DFT results

La5Ni2 (space group C2/c) by DFT-r2SCAN => plasma frequency 1.85 eV, rms electron group velocity at E_F 1.90 ×10⁵ m/s, ρ_0 × λ 29.6 ×10⁻¹⁶ Ω m², min. plasma freq. 1.71 eV, largest principal value of ω_p 2.00 eV, ρλ along the most favorable axis 26.1 ×10⁻¹⁶ Ω m²